Formula	Space group	Theory	Result
tetragonal RaAg$_2$GeS$_4$	I-42m	DFT-HSE06	calculated E$_g$^dir 2.38 eV; calculated E$_g$ (with SOC) 1.70 eV; calculated direct band gap with SOC 2.38 eV
orthorhombic NaMnRhSe$_3$	Cmcm	DFT-HSE06	calculated E$_g$^dir 0.55 eV
rhombohedral K$_2$Sn(BO$_3$)$_2$	R-3m	DFT-HSE06	calculated E$_g$^dir 4.31 eV; calculated E$_g$ (with SOC) 4.31 eV; calculated direct band gap with SOC 4.31 eV
orthorhombic YCuSnSe$_2$S	Cmcm	DFT-r2SCAN	calculated E$_g$^dir 1.75 eV; calculated E$_g$ (with SOC) 1.43 eV
YBiO2S	P3m1	DFT-HSE06	calculated E$_g$^dir 3.76 eV; calculated E$_g$ (with SOC) 2.52 eV; calculated direct band gap with SOC 3.00 eV
trigonal YFePoO$_6$	P-31c	DFT-HSE06	calculated E$_g$^dir 2.94 eV; calculated E$_g$ (with SOC) 2.83 eV
triclinic RbZn$_2$MnCl$_8$	P-1	DFT-HSE06	calculated E$_g$^dir 1.28 eV
rhombohedral Ra$_2$EuBiO$_6$	R-3	DFT-r2SCAN	calculated E$_g$^dir 0.58 eV; calculated E$_g$ (with SOC) 0.40 eV
trigonal LaAuZnP$_2$	P3m1	DFT-HSE06	calculated E$_g$^dir 0.45 eV; calculated E$_g$ (with SOC) 0.23 eV; calculated direct band gap with SOC 0.42 eV
monoclinic BaSnS$_3$	C2/c	r2SCAN+rVV10	calculated E$_g$^dir 1.51 eV; calculated E$_g$ (with SOC) 1.21 eV
monoclinic PbCeAg$_2$Cl$_8$	P2/m	DFT-HSE06	calculated E$_g$^dir 1.18 eV; calculated E$_g$ (with SOC) 1.01 eV; calculated direct band gap with SOC 1.03 eV
Na2SnGe2O6(OH)2	P-1	DFT-r2SCAN	calculated E$_g$^dir 3.68 eV; calculated E$_g$ (with SOC) 3.65 eV
tetragonal Mg$_3$(SO$_4$)$_2$(OH)$_2$	P4$_3$2$_1$2	DFT-HSE06	calculated E$_g$^dir 7.84 eV; calculated E$_g$ (with SOC) 7.77 eV
monoclinic Mg$_3$Ga$_2$Br$_8$	C2/m	DFT-HSE06	calculated E$_g$^dir 4.07 eV; calculated E$_g$ (with SOC) 4.01 eV
rhombohedral Na$_2$InNpCl$_6$	R3	DFT-HSE06	calculated E$_g$^dir 3.76 eV
monoclinic KAcZnS$_3$	P2$_1$/m	r2SCAN+rVV10	calculated E$_g$^dir 2.97 eV; calculated E$_g$ (with SOC) 2.93 eV